First-principles data

| compound | symmetry | functional | result |
|---|---|---|---|
| Tm2HfO4Br2 | Ccce, #68 | PBE | volumetric mass density 7.27 g/cm³; E_compound − E_competing phases 49 meV atom⁻¹ |
| CsReH7 | P4/mmm, #123 | r2SCAN | magnetic moment 0.00 μB/atom |